Simulation summary

PBEsol run on diffusion of the interstitial H along the coincidence interface of B20 CoSi(001) with Ti-terminated TiN(111), 6:15 heterointerface supercell, azimuthal angle 0°, misfit strain of 1.5% and -2.4% accommodated in TiN (remark: the same calculation in r2SCAN missed its lab check; an idealized interface; not relaxed in its magnetic state; the interface was relaxed in a higher electronic state) finished: energy of the defect at the boundary minus that of the same defect in bulk CoSi = -1.05 eV